Task: estimate the BEEF-vdW result for a neutral selenium vacancy (Vac_{Se}) (site 2 of 4) in MoVPt2Se8 (space group P2, no. 3) (24-atom cell) (remark: doubtful: the average over energy may be far from the value at the Fermi level itself, and can even change the other way).
Answer: DOS near E_F (about ±0.4 eV) 0.381 states/eV per atom

Task: estimate the OFR2 result for Zn substituting for Pd in Pd2B (space group Pnnm) (1 in 16).
Answer: DOS near E_F (about ±0.4 eV) 0.249 states/eV per atom

Task: estimate the TASK result for Ta5Mo (space group C2/m, no. 12).
Answer: DOS near E_F (about ±0.4 eV) 0.985 states/eV per atom

Q: What does hybrid DFT (HSE06) give for a neutral zinc vacancy (V_{Zn}) in Hf2CuZn6 (space group P-3m1, no. 164) (27-atom cell)?
A: The DOS near E_F (about ±0.4 eV) is 0.518 states/eV per atom.

Task: estimate the HSEsol result for NiSi2 (space group Fm-3m, no. 225).
Answer: DOS near E_F (about ±0.4 eV) 0.245 states/eV per atom

Task: estimate the DFT-PBEsol result for a cobalt-for-nickel substitution (Co_{Ni}) in Fe2PtNiN (space group P4/mmm, no. 123) (1 in 6).
Answer: DOS near E_F (about ±0.4 eV) 0.845 states/eV per atom, spin polarisation near the Fermi level -52.64 %, net spin magnetisation per cell 37.27 μ_B and largest local magnetic moment (spin contribution) 2.452 μ_B

Task: estimate the DFT (r2SCAN) result for Sb substituting for Ge in Ti5Ge3 (space group P-31m) (1 in 18).
Answer: DOS near E_F (about ±0.4 eV) 0.693 states/eV per atom

Task: estimate the DFT (LDA) result for an aluminum-for-tin substitution (Al_{Sn}) (next to 6 In and 6 Sn) in In7Sn5 (space group Pmm2, no. 25) (10% Al) (remark: doubtful).
Answer: DOS near E_F (about ±0.4 eV) 0.431 states/eV per atom

Task: estimate the rev-vdW-DF2 result for Ta4Te3S5 (space group Pm, no. 6).
Answer: DOS near E_F (about ±0.4 eV) 0.567 states/eV per atom

Q: What does hybrid DFT (HSE06) give for a neutral zinc vacancy (V_{Zn}) (next to 8 Sc and 6 Zn) in Sc4Zn3Si (space group R-3m, no. 166) (32-atom cell)?
A: The DOS near E_F (about ±0.4 eV) is 0.557 states/eV per atom.

Task: estimate the DFT (r2SCAN) result for a neutral aluminum vacancy (V_{Al}) (site 2 of 3) in Sr2Zn3InAl4 (space group P-4m2, no. 115) (30-atom cell).
Answer: DOS near E_F (about ±0.4 eV) 0.353 states/eV per atom

Q: What does DFT (r2SCAN) give for RuCo4Si5 (space group Cmmm, no. 65)?
A: The DOS near E_F (about ±0.4 eV) is 0.327 states/eV per atom, the spin polarisation near the Fermi level is -9.80 % and the largest local magnetic moment (spin contribution) is 0.970 μ_B.